Calculations on an In atom (bonded to 1 N at 2.12 Å and 5 O at 2.13 to 2.31 Å; bonded to the added N; 1.8 Å into the amorphous InGaZnO4 from the interface) at N on O's site with added H (charge 0; 0.6 Å into the amorphous InGaZnO4 from the interface) in a stack of amorphous SiO2 on amorphous InGaZnO4 (model 2) with HSE06 ΔSCF (remark: atoms' shifts narrowly missed their lab check; one small model of the interface) yield an indium 3d binding energy minus its average over the interior of the amorphous InGaZnO4 lacking the defect of -0.03 eV. With HSE06 ΔSCF on r²SCAN geometries, we obtain for an In atom (with a share of the trapped electrons; neighbours O at 2.17, 2.30 and 2.51 Å; nearest metal Zn at 3.14 Å; 3.22 Å from the defect) at an O vacancy holding one H (charge -1; as H on metal; the missing O was bonded to 2 In, 1 Ga and 1 Zn; nearest metals Zn at 2.1 Å, Ga at 2.2 Å, In at 2.6 Å, Ga at 3.2 Å and In at 3.2 Å) in a-InGaZnO4 at a low density of 4.75 g/cm³ (remark: not checked against measurements; a learned potential made the glass; it may ionize in a larger cell; metals trap two of the electrons, and in HSE06 such forms are almost never as stable as charge +1; includes a lasting rearrangement of the glass; without the cell's charged background, about 0.2 eV higher per unit of positive charge) an In 3d binding energy relative to the average for indium in the defect-free film of -1.15 eV. Calculations on an In atom (neighbours O at 2.11, 2.13, 2.16, 2.16, 2.17 and 2.33 Å; nearest metal Zn at 3.11 Å; 2.46 Å from the defect) at interstitial H (charge +1; as a hydroxyl; nearest metals In at 2.4 Å, In at 2.5 Å, In at 2.6 Å, Ga at 3.1 Å and In at 3.1 Å) in amorphous oxide with a metal composition of In:Ga:Zn = 3:1:1 with r²SCAN ΔSCF (remark: not checked against measurements; a learned potential made the glass; without the cell's charged background, about 0.2 eV higher per unit of positive charge) yield an In 3d binding energy relative to the average for indium in the defect-free film of 0.06 eV. With LAK ΔSCF on r²SCAN geometries, we obtain for an In atom (with a share of the trapped electrons; neighbours O at 2.17, 2.22 and 2.27 Å; nearest metal Zn at 2.80 Å; 4.38 Å from the defect) at interstitial H (charge -1; as a hydroxyl; nearest metals Zn at 2.4 Å, Zn at 2.4 Å, Zn at 2.6 Å, Zn at 2.8 Å and Zn at 2.9 Å) in amorphous In-Zn mixed oxide with a molar In-to-Zn ratio of 1:5 (remark: not checked against measurements; a learned potential made the glass; it may ionize in a larger cell; metals trap two of the electrons, and in HSE06 such forms are almost never as stable as charge +1; includes a lasting rearrangement of the glass; without the cell's charged background, about 0.2 eV higher per unit of positive charge) an In 3d binding energy relative to the average for indium in the defect-free film of -0.43 eV. With r²SCAN ΔSCF, we obtain for an In atom (with a share of the trapped electrons; neighbours O at 2.08, 2.23, 2.24 and 2.28 Å; nearest metal In at 2.78 Å; 2.01 Å from the defect) at an O vacancy holding one H (charge -1; as H on metal; the missing O was bonded to 3 In and 1 Zn; nearest metals In at 2.0 Å, In at 2.1 Å, Zn at 2.3 Å, In at 2.5 Å and Zn at 3.3 Å) in amorphous In-Ga-Zn oxide (In:Ga:Zn = 2:1:1) (remark: not checked against measurements; a learned potential made the glass; it may ionize in a larger cell; metals trap two of the electrons, and in HSE06 such forms are almost never as stable as charge +1; includes a lasting rearrangement of the glass; without the cell's charged background, about 0.2 eV higher per unit of positive charge) an In 3d binding energy relative to the average for indium in the defect-free film of -0.36 eV. With r²SCAN ΔSCF, we obtain for the complex formed by interstitial F and interstitial H in c-In2O3 (charge 0, atom: In with 5 O at 2.11 to 2.21 Å and 1 F at 2.14 Å, 2.1 Å from the defect) (remark: such values missed their lab check, which had only other elements) an In 3d XPS chemical shift vs. the equivalent site in the defect-free crystal of 0.09 eV, an In 3d XPS chemical shift vs. the mean of all indium sites in the defect-free crystal of 0.10 eV, an initial-state In 3d binding-energy shift with respect to the corresponding site in the pristine crystal of 0.02 eV and a final-state contribution to the In 3d core-level shift relative to the same site in the perfect crystal of 0.07 eV. With LAK ΔSCF on r²SCAN geometries, we obtain for an In atom (neighbours O at 2.10, 2.10, 2.11, 2.14 and 2.23 Å; nearest metal In at 3.09 Å) in amorphous In-Zn mixed oxide with a molar In-to-Zn ratio of 2:1 (quenched sample no. 2, free of defects) (remark: not checked against measurements; a learned potential made the glass) an In 3d binding energy relative to the average for indium in the defect-free film of -0.11 eV. Calculations on an In atom (neighbours O at 2.11, 2.13, 2.14, 2.18, 2.22 and 2.28 Å; nearest metal In at 3.16 Å; 2.71 Å from the defect) at interstitial H (charge +1; as a hydroxyl; nearest metals In at 2.4 Å, Ga at 2.7 Å, In at 2.7 Å, In at 2.8 Å and In at 2.9 Å) in amorphous In-Ga mixed oxide with a molar In-to-Ga ratio of 3:1 with HSE06 ΔSCF on r²SCAN geometries (remark: not checked against measurements; a learned potential made the glass; without the cell's charged background, about 0.2 eV higher per unit of positive charge) yield an In 3d binding energy relative to the average for indium in the defect-free film of -0.08 eV. With LAK ΔSCF on r²SCAN geometries, we obtain for an In atom (with a share of the trapped electrons; neighbours O at 2.10, 2.14 and 2.14 Å; nearest metal Zn at 2.54 Å; 4.03 Å from the defect) at interstitial H (charge -1; as a hydroxyl; nearest metals Zn at 2.4 Å, In at 2.5 Å, Zn at 2.7 Å, Zn at 2.7 Å and In at 2.9 Å) in amorphous oxide with a metal composition of In:Ga:Zn = 2:1:2 (remark: not checked against measurements; a learned potential made the glass; metals trap two of the electrons, and in HSE06 such forms are almost never as stable as charge +1; includes a lasting rearrangement of the glass; without the cell's charged background, about 0.2 eV higher per unit of positive charge) an In 3d binding energy relative to the average for indium in the defect-free film of -0.58 eV. Calculations on an In atom (with a share of the trapped electrons; neighbours O at 2.16, 2.18, 2.24, 2.25 and 2.28 Å; nearest metal In at 2.80 Å; 4.8 Å from the defect) at interstitial H (charge -1; as a hydroxyl; nearest metals In at 2.6 Å, In at 2.7 Å, In at 2.8 Å, In at 2.8 Å and Zn at 3.1 Å) in amorphous oxide with a metal composition of In:Ga:Zn = 4:2:3 with LAK ΔSCF on r²SCAN geometries (remark: not checked against measurements; a learned potential made the glass; it may ionize in a larger cell; metals trap two of the electrons, and in HSE06 such forms are almost never as stable as charge +1; includes a lasting rearrangement of the glass; without the cell's charged background, about 0.2 eV higher per unit of positive charge) yield an In 3d binding energy relative to the average for indium in the defect-free film of -0.45 eV. Calculations on an In atom (neighbours O at 2.02, 2.06, 2.08 and 2.09 Å; nearest metal Ga at 3.24 Å) in amorphous In-Ga-Zn oxide (In:Ga:Zn = 4:1:1) (defect-free, quenched sample 4) with r²SCAN ΔSCF (remark: not checked against measurements; a learned potential made the glass) yield an In 3d binding energy relative to the average for indium in the defect-free film of 0.39 eV. With LAK ΔSCF on r²SCAN geometries, we obtain for an In atom (with a share of the trapped electrons; neighbours O at 2.09, 2.21, 2.27 and 2.51 Å; nearest metal In at 2.77 Å; 4.6 Å from the defect) at interstitial H (charge -1; as a hydroxyl; nearest metals Ga at 2.4 Å, Ga at 2.7 Å, In at 2.7 Å, Ga at 2.9 Å and Ga at 3.6 Å) in amorphous In-Ga oxide (In:Ga = 1:5) (remark: not checked against measurements; a learned potential made the glass; metals trap two of the electrons, and in HSE06 such forms are almost never as stable as charge +1; includes a lasting rearrangement of the glass; without the cell's charged background, about 0.2 eV higher per unit of positive charge) an In 3d binding energy relative to the average for indium in the defect-free film of -0.42 eV.